Calculated properties

crystal  space group  system  functional  remark  result
In₃GaS₄  -  2D form, -0.5% biaxial strain in its plane  PBE+D3  doubtful  electron affinity χ 4.22 eV
Ni₂Cu₃  C2/m  -  PBEsol  doubtful: the average over energy may be far from the value at the Fermi level itself, and can even change the other way  electronic density of states near the Fermi level (within about 0.2 eV) 0.770 states/eV per atom